Computed values

Crystal	Space group	System	Method	Remark	Result
NaPO3	R3m	-	rev-vdW-DF2	-	average electron effective mass 0.58 m₀
tetragonal tungsten trioxide	No. 129	under biaxial strain of -3% in the (001) plane, other dimensions fixed	GGA-PBE	doubtful	directionally averaged hole effective mass (harmonic mean) 1.508 m₀
Hg6S2Se3Te	P3m1	-1% biaxial strain in the (0001) plane	DFT-LDA	-	strain energy 1.503 meV per atom; average of the two in-plane principal stresses (tension taken as positive) -0.887 GPa
KNi2O4Rb3	No. 38	(001) in-plane biaxial strain of -1.2%	GGA-PBE	-	distance from oxygen to the furthest atom in its first coordination sphere 1.703 angstrom; perpendicular strain ε_⊥ along the (001) normal 0.709 %
Li2NbO6Ta	No. 146	under biaxial strain of +1.6% in the (0001) plane, other dimensions fixed	DFT-LDA	-	theoretical electronic band gap 3.40 eV
Li2VSe2	Fmm2	-	GGA-PBEsol	-	theoretical electronic band gap 0.00 eV
GaNbO6Sn2	No. 123	-	mBJ	-	theoretical smallest valence-to-conduction band gap at the same k-point 1.279 eV
L12 Ag3Au	-	-	EAM (force field)	-	cell volume per atom 16.8 Å3/atom